According to r2SCAN+U, ScFeCa2O6 (space group P21/c) has a density of 4.10 g/cm³.
At the r2SCAN level, Ni4P3 (space group P4/mmm) shows a magnetic moment of 0.00 μB/atom.
At the r2SCAN level, the (112) surface of MgZnTe2 (space group P-4m2) shows a surface energy of 0.34 J/m2.
According to r2SCAN+rVV10, PdRbCsGe2 (space group Pmma) has a density of 4.69 g/cm³, an energy above competing phases of 108 meV/atom, a cohesive energy of 3.08 eV/atom and a states at Fermi level of 0.37 per eV per atom.
At the HSE06 with spin-orbit coupling where it matters, at 300 K level, vaterite-type YBO3 (space group C2/c) (carriers: electrons) shows a density-of-states mass of the electrons in HSE06 of 2.50 mₑ.
At the r2SCAN+rVV10 level, GaIn5Pt3Cs (space group Pmmn) shows a theoretical band gap of 0.00 eV.
According to DD-RSH-CAM with spin-orbit coupling, MgCa3Te4O16 (space group P2) has a theoretical excess of the least direct gap over the band gap by DD-RSH-CAM of 0.00 eV.
At the HSE06 level, AlGa3In8As12 (space group P1) shows a theoretical band gap with spin-orbit coupling of 0.61 eV, a density of 5.37 g/cm³ and an energy above competing phases of 9 meV/atom.